Computed values

According to r²SCAN, Ca6AgGa (I4/mmm) has an absorption of a small sphere in water (400 to 700 nm) of 58 μm²/μm³ and an absorption of a small sphere in water (700 to 1350 nm) of 5.0 μm²/μm³.

According to r²SCAN, Cu2MnInSe4 (I-42m) has a nearest neighbours (Cu–Se) of 2.41 Å, a nearest neighbours (Mn–Se) of 2.49 Å and a nearest neighbours (In–Se) of 2.61 Å.

According to r²SCAN+rVV10, the rubidium potassium gold phosphide Rb2K3AuP2 (P63/mmc, No. 194) has a volume of 33.2 Å³ per atom.

According to r²SCAN+rVV10, C11H16O5 (P-1) has a hole mass (at 2° from a) of 4.9 m_e.

At the r²SCAN+rVV10 level, the sodium silver yttrium chloride Na2AgYCl6 (R3, No. 146) shows a mean Bader charge (Na) of 0.88 e, a mean Bader charge (Ag) of 0.65 e, a mean Bader charge (Y) of 2.18 e and a mean Bader charge (Cl) of -0.77 e.

According to r²SCAN, the zirconium titanium antimonide Zr6TiSb2 (P-62m, No. 189) has a bulk modulus of 106 GPa.

At the r²SCAN+rVV10 level, C14H14O2S (Pc, No. 7) shows a distance to the next valence band of 0.00 eV.

At the r²SCAN level, Ti5Mo4In (P4/mmm) shows a states at the Fermi level per eV per atom of its element (Ti 3d) of 1.10, a states at the Fermi level per eV per atom of its element (Mo 4d) of 1.25, a states at the Fermi level per eV per atom of its element (In 5s) of 0.029 and a states at the Fermi level per eV per atom of its element (In 5p) of 0.35.

At the r²SCAN level, Sc2Ni (Pnma) shows a unscreened plasma energy of free electrons of 2.43 eV, a least unscreened plasma energy over polarisations of 1.76 eV, a lowest plasmon of 13.16 eV, a sunlight absorbed by an opaque piece of 47 %, a daylight through a 10 nm film of 27 % and a width of hyperbolic range of 0.00 eV.

According to r²SCAN, the Zr-In compound Zr5In4 (P63/mcm, No. 193) has a net magnetic moment of 0.00 μB per atom.

According to r²SCAN shifted to the HSE06 gap, the molybdenum oxide MoO3 (P63/m, No. 176) has a refractive index at long wavelengths of 2.06, an electronic permittivity of 4.23, a refractive index at 589 nm of 2.12, a birefringence at long wavelengths of 0.139, a birefringence at 589 nm of 0.145 and a Abbe number of 24. Experiment gives MoO3 (Pnma) a refractive index of 2.3 and an electronic permittivity of 5.31.

According to r²SCAN, the indium americium niobium oxide InAm2NbO7 (Imma, No. 74) has an electrons per atom (filled shells, Am 5f) of 6.3, a band centre from the valence band top (filled shells, Am 5f) of -1.04 eV, an electrons per atom (filled shells, Nb 4d) of 2.5, a band centre from the valence band top (filled shells, Nb 4d) of -5.92 eV, an electrons per atom (filled shells, O 2p) of 4.8 and a band centre from the valence band top (filled shells, O 2p) of -4.32 eV.

According to r²SCAN, the sodium silver fluoride Na3Ag4F8 (C2/m, No. 12) has a states at the Fermi level per eV per atom of its element (Ag 4d) of 1.21 and a states at the Fermi level per eV per atom of its element (F 2p) of 0.33.

At the r²SCAN+U+rVV10 level, K2Mo2O5(C2O4)2·2H2O (P21/c, No. 14) shows an elastic constant (C11) of 41.8 GPa, an elastic constant (C12) of 19.1 GPa, an elastic constant (C13) of 18.8 GPa, an elastic constant (C22) of 67.6 GPa, an elastic constant (C23) of 15.3 GPa and an elastic constant (C33) of 37.0 GPa.

According to r²SCAN, the potassium scandium copper phosphide KScCu2P2 (P-3m1, No. 164) has a plasma frequency of 2.11 eV, a rms Fermi velocity of 3.90 ×10⁵ m/s, a resistivity times mean free path of 54.4 ×10⁻¹⁶ Ω m², a lowest plasma frequency of 0.21 eV, a highest plasma frequency of 2.58 eV and a resistivity times mean free path along best axis of 36.6 ×10⁻¹⁶ Ω m².

According to r²SCAN, MnRuZn2 (I4/mmm) has a unscreened plasma energy of free electrons of 5.37 eV, a least unscreened plasma energy over polarisations of 5.14 eV, a lowest plasmon of 15.94 eV, a sunlight absorbed by an opaque piece of 43 %, a daylight through a 10 nm film of 18 % and a width of hyperbolic range of 0.00 eV.